compound	symmetry	system	method	remark	result
Nb2AsP	Imm2	-	r2SCAN meta-GGA	doubtful	average DOS within approximately ±0.2 eV of the Fermi level 0.153 states/eV per atom; mean Fermi speed 3.334 10⁵ m/s
Au<sub>4</sub>Pd	C2/m	(001)-oriented surface, 12.0 Å thick layer	revPBE	-	average DOS within approximately ±0.2 eV of the Fermi level 0.354 states/eV per atom
TaW<sub>3</sub>	Fm-3m	(110)-oriented surface, 6.7 Å thick layer	DFT (PBEsol)	-	average DOS within approximately ±0.2 eV of the Fermi level 0.999 states/eV per atom
ordered Ta<sub>0.5</sub>Nb<sub>0.5</sub>	-	(010) film, around 14 Å thick, {110} surface in the parent cubic setting, substitutional V on the outermost Nb sites	LDA (VWN)	-	average DOS within approximately ±0.2 eV of the Fermi level 1.496 states/eV per atom
GeSiTi	P2/c	(001)-oriented surface, 4.3 Å thick layer	DFT (PBEsol)	-	average DOS within approximately ±0.2 eV of the Fermi level 0.810 states/eV per atom
CoGePtSi	P4mm	(110)-oriented surface, 7.0 Å thick layer	vdW-DF-C09	-	average DOS within approximately ±0.2 eV of the Fermi level 0.650 states/eV per atom
ordered W<sub>0.5</sub>Mo<sub>0.5</sub>Si<sub>2</sub>	Cmmm	(100)-oriented surface, 11.4 Å thick layer	r2SCAN meta-GGA	-	average DOS within approximately ±0.2 eV of the Fermi level 0.362 states/eV per atom
L12 AgPt3	Pm-3m	(111) surface, 4.5 Å film	DFT (PBEsol)	-	average DOS within approximately ±0.2 eV of the Fermi level 1.271 states/eV per atom
Ag<sub>3</sub>Ni	Pm-3m	(111)-oriented surface, 4.5 Å thick layer	DFT (PBE)	doubtful	average DOS within approximately ±0.2 eV of the Fermi level 0.666 states/eV per atom
D022 niobium trialuminide	-	-	DFT (PBE)	-	average DOS within approximately ±0.2 eV of the Fermi level 0.131 states/eV per atom
Mo<sub>5</sub>W<sub>2</sub>	C2/m	(001)-oriented surface, 5.2 Å thick layer	DFT (PBE)	-	average DOS within approximately ±0.2 eV of the Fermi level 1.227 states/eV per atom
CoINiSb	P3m1	(11-20)-oriented surface, 5.9 Å thick layer	DFT (PBEsol)	-	average DOS within approximately ±0.2 eV of the Fermi level 0.639 states/eV per atom
Heusler FeRu<sub>2</sub>Sn	-	(110)-oriented surface, 6.5 Å thick layer	r2SCAN meta-GGA	-	average DOS within approximately ±0.2 eV of the Fermi level 0.824 states/eV per atom; spin polarization ratio near the Fermi energy 7.17 %; maximum site-projected spin moment 3.289 Bohr magnetons
Al2Ru	Fm-3m	-	revPBE	-	average DOS within approximately ±0.2 eV of the Fermi level 0.398 states/eV per atom; mean Fermi speed 7.848 10⁵ m/s
Sr-122	I4/mmm	(101)-oriented surface, 7.5 Å thick layer	DFT (PBE)	doubtful	average DOS within approximately ±0.2 eV of the Fermi level 0.899 states/eV per atom
CMoTi	I-4m2	(100)-oriented surface, 4.2 Å thick layer	DFT (PBEsol)	-	average DOS within approximately ±0.2 eV of the Fermi level 0.722 states/eV per atom
V2CB	P4/mmm	-	DFT (PBE)	-	average DOS within approximately ±0.2 eV of the Fermi level 0.465 states/eV per atom; mean Fermi speed 3.675 10⁵ m/s
lanthanum hexaboride	Pm-3m	(110)-oriented surface, 5.8 Å thick layer	r2SCAN meta-GGA	-	average DOS within approximately ±0.2 eV of the Fermi level 0.399 states/eV per atom
hcp yttrium	P6<sub>3</sub>/mmc	(11-20)-oriented surface, 9.0 Å thick layer	DFT (PBEsol)	-	average DOS within approximately ±0.2 eV of the Fermi level 1.973 states/eV per atom
CaC2-type lanthanum dicarbide	-	-	DFT-LDA	-	average DOS within approximately ±0.2 eV of the Fermi level 0.341 states/eV per atom; mean Fermi speed 7.260 10⁵ m/s
nickel	Fm-3m	(111)-oriented surface, 10.0 Å thick layer	AM05	-	average DOS within approximately ±0.2 eV of the Fermi level 1.756 states/eV per atom; spin polarization ratio near the Fermi energy -80.20 %; maximum site-projected spin moment 0.649 Bohr magnetons
Cl<sub>4</sub>CuFe	C2/m	sheet, 1 ML	rev-vdW-DF2	-	average DOS within approximately ±0.2 eV of the Fermi level 0.603 states/eV per atom; spin polarization ratio near the Fermi energy -94.92 %; maximum site-projected spin moment 3.668 Bohr magnetons
Fe2CoNi	Pmmm	(110) surface, 6.2 Å film	DFT (PBEsol)	-	average DOS within approximately ±0.2 eV of the Fermi level 0.940 states/eV per atom; spin polarization ratio near the Fermi energy -69.28 %; maximum site-projected spin moment 2.878 Bohr magnetons
C54 TiGe2	Fddd	(100) surface, 6.2 Å film	DFT-LDA	-	average DOS within approximately ±0.2 eV of the Fermi level 0.907 states/eV per atom